| crystal | system | functional | remark | result |
|---|---|---|---|---|
| aqueous In-O scission with F⁻ as the etching species (In(OH)$_2$(H$_2$O)-OIn(OH)$_2$(H$_2$O) cluster for In$_2$O$_3$) | 3 additional explicit water molecules, 1 M etchant, pathway in which the metal first binds the incoming group | LC-ωPBE-D3(BJ)/SMD//B3LYP-D4 | this method missed its lab check; the change with temperature is unreliable; the metal has fewer neighbors than in many solids, so may react far more easily than its film; the metal may hold too few waters; ωB97M-V's barriers on metals are below measured ones; forms with a further bridge, which can be much lower, were left out | log10 of the reaction rate per bond in 1/s from the Eyring equation at 80 °C with 1 M etchant 8.3 |
| aqueous Ti-O scission with OH⁻ as the etching species (TiF$_3$-OTi(OH)$_3$ cluster for TiO$_2$) | microsolvated by 3 additional H2O, c(etchant) = 1 mol/L, bond hydrolysis | r2SCAN-D4/SMD//B3LYP-D4 | this method missed its lab check; the change with temperature is unreliable; the metal has fewer neighbors than in many solids, so may react far more easily than its film; the metal may hold too few waters; ωB97M-V's barriers on metals are below measured ones; forms with a further bridge, which can be much lower, were left out | log10 of the reaction rate per bond in 1/s from the Eyring equation at 80 °C with 1 M etchant 6.5 |
| the aqueous cleavage of the Si-N bond of Si(NH2)F2-N(SiH3)2 (a cluster model of silicon nitride) by F⁻ | 3 further explicit waters, etchant at 1 mol/L, associative path | r2SCAN-D4/SMD//B3LYP-D4 | this method missed its lab check; the change with temperature is unreliable; probably overstates the barrier, as another protonated group would leave first; ωB97M-V's Si-N barriers are far below those from measured etch rates | log10 of the reaction rate per bond in 1/s from the Eyring equation at 80 °C with 1 M etchant 3.5 |
| H$_3$PO$_4$-assisted hydrolysis of the Si–N bond in the silicon nitride cluster model Si(NH$_2$)$_2$F-NHSiH$_3$ in aqueous solution | associative attack at 1 molar etchant, with 3 more water molecules included explicitly | LC-ωPBE-D3(BJ)/SMD//B3LYP-D4 | this method missed its lab check; the change with temperature is unreliable; probably overstates the barrier, as another protonated group would leave first; ωB97M-V's Si-N barriers are far below those from measured etch rates | log10 of the reaction rate per bond in 1/s from the Eyring equation at 80 °C with 1 M etchant -1.9; log10 of the reaction rate per bond in 1/s from the Eyring equation at 160 °C with 1 M etchant 0.9 |
| aqueous Si-Ge scission with F⁻ as the etching species (SiHF$_2$-GeH$_3$ cluster for SiGe) | associative attack at 1 molar etchant, with 3 more water molecules included explicitly | LC-ωPBE-D3(BJ)/SMD//B3LYP-D4 | this method missed its lab check; the change with temperature is unreliable; ωB97M-V's barriers for Ge and SiGe are far above those from measured etch rates | log10 of the reaction rate per bond in 1/s from the Eyring equation at 80 °C with 1 M etchant 2.5 |
| the aqueous cleavage of the Ti-O bond of Ti(OH)3-OSi(OH)3 (a cluster model of a silicate of Ti) by HCl | 3 further explicit waters, etchant at 1 mol/L, its parts already together, a path on which the metal first binds the new group | PBE0-D3(BJ)/SMD//B3LYP-D4 | this method missed its lab check; the change with temperature is unreliable; the metal has fewer neighbors than in many solids, so may react far more easily than its film; the metal may hold too few waters; ωB97M-V's barriers on metals are below measured ones; forms with a further bridge, which can be much lower, were left out | log10 of the Eyring rate constant per bond (s⁻¹) at 80 °C and 1 M preassociated etchant 7.7 |
| aqueous cleavage of the Sn-O bond of Sn(OH)3-OIn(OH)2(H2O) (a cluster model of an oxide of In, Ga, Zn or Sn, such as IGZO or ITO) by oxalic acid | 3 additional explicit water molecules, 1 M etchant, pathway in which the metal first binds the incoming group | LC-ωPBE-D3(BJ)/SMD//B3LYP-D4 | this method missed its lab check; the change with temperature is unreliable; the metal has fewer neighbors than in many solids, so may react far more easily than its film; the metal may hold too few waters; ωB97M-V's barriers on metals are below measured ones; forms with a further bridge, which can be much lower, were left out | log10 of the reaction rate per bond in 1/s from the Eyring equation at 80 °C with 1 M etchant 2.4 |
| the aqueous cleavage of the Al-O bond of Al(OH)F(H2O)-OAl(OH)2(H2O) (a cluster model of Al2O3) by HF | 3 further explicit waters, etchant at 1 mol/L, a path on which the metal first binds the new group | PBE0-D3(BJ)/SMD//B3LYP-D4 | this method missed its lab check; the change with temperature is unreliable; the metal has fewer neighbors than in many solids, so may react far more easily than its film; the metal may hold too few waters; ωB97M-V's barriers on metals are below measured ones; forms with a further bridge, which can be much lower, were left out | log10 of the reaction rate per bond in 1/s from the Eyring equation at 80 °C with 1 M etchant 4.7 |
| breaking of the silicon-silicon bond in Si(SiH$_3$)(OH)$_2$-SiH$_3$ (a molecular model of silicon) by liquid water | in neat water with 3 additional explicit waters, direct route without adduct formation | LC-ωPBE-D3(BJ)/SMD//B3LYP-D4 | this method missed its lab check; the change with temperature is unreliable | log10 of the Eyring rate constant per bond (s⁻¹) in pure water at 80 °C -3.5; log10 of the Eyring rate constant per bond (s⁻¹) in pure water at 160 °C -2.1 |
| Ge–H bond cleavage in the germanium cluster model Ge(GeH$_3$)$_3$-H by HF$_2$⁻ in aqueous solution | 3 additional explicit water molecules, 1 M etchant, direct pathway without adduct formation | LC-ωPBE-D3(BJ)/SMD//B3LYP-D4 | this method missed its lab check; the change with temperature is unreliable; ωB97M-V's barriers for Ge and SiGe are far above those from measured etch rates | log10 of the reaction rate per bond in 1/s from the Eyring equation at 80 °C with 1 M etchant -9.7 |
| Si–N bond cleavage by aqueous OH⁻ in the silicon nitride cluster model SiH(OH)$_2$-NHSiH$_3$ | associative attack at 1 molar etchant, with 3 more water molecules included explicitly | ωB97M-V/C-PCM//B3LYP-D4 | this method missed its lab check; the change with temperature is unreliable; ωB97M-V's Si-N barriers are far below those from measured etch rates | log10 of the reaction rate per bond in 1/s from the Eyring equation at 80 °C with 1 M etchant 5.2 |
| aqueous cleavage of the Si-O bond of Si(CH3)3-OSi(OH)3 (a cluster model of a silylated oxide or low-k film) by OH⁻ with N(CH3)4⁺ | extra explicit H2O: 3, etchant: 1 mol/L, preassociated, mechanism: associative | PBE0-D3(BJ)/SMD//B3LYP-D4 | this method missed its lab check; the change with temperature is unreliable | log10 of the Eyring rate constant per bond (s⁻¹) at 80 °C and 1 M preassociated etchant -0.7 |
| reaction Si(SiH$_3$)$_2$F-SiH$_3$ + F⁻ (Si-Si cleavage, aqueous, Si cluster model) | associative attack at 1 molar etchant, with 3 more water molecules included explicitly | PBE0-D3(BJ)/SMD//B3LYP-D4 | this method missed its lab check; the change with temperature is unreliable | log10 of the reaction rate per bond in 1/s from the Eyring equation at 80 °C with 1 M etchant -1.1 |
| HF-mediated Si–N bond cleavage in the Si(NH$_2$)F$_2$-NHSiH$_3$ cluster model of SiN_x in water | associative attack at 1 molar etchant, with 3 more water molecules included explicitly | PBE0-D3(BJ)/SMD//B3LYP-D4 | this method missed its lab check; the change with temperature is unreliable; ωB97M-V's Si-N barriers are far below those from measured etch rates | log10 of the reaction rate per bond in 1/s from the Eyring equation at 80 °C with 1 M etchant 5.4 |
| the aqueous cleavage of the Si-N bond of SiH(OH)2-NHSiH3 (a cluster model of silicon nitride) by HF with H3O⁺ | 3 further explicit waters, etchant at 1 mol/L, its parts already together, associative path | LC-ωPBE-D3(BJ)/SMD//B3LYP-D4 | this method missed its lab check; the change with temperature is unreliable; ωB97M-V's Si-N barriers are far below those from measured etch rates | log10 of the Eyring rate constant per bond (s⁻¹) at 80 °C and 1 M preassociated etchant 6.9 |
| the aqueous cleavage of the Si-N bond of Si(NHSiH3)(NH2)2-NH2 (a cluster model of silicon nitride) by water | 3 further explicit waters, in pure water, associative path | LC-ωPBE-D3(BJ)/SMD//B3LYP-D4 | this method missed its lab check; the change with temperature is unreliable; ωB97M-V's Si-N barriers are far below those from measured etch rates | log10 of the Eyring rate constant per bond (s⁻¹) in pure water at 80 °C 0.4; log10 of the Eyring rate constant per bond (s⁻¹) in pure water at 160 °C 1.2 |